First-principles data

Ag2CdSiS2Se2 (Fmm2), (110) surface, 14.1 Å film | DFT-HSE06 | ionization potential (IP) 6.39 eV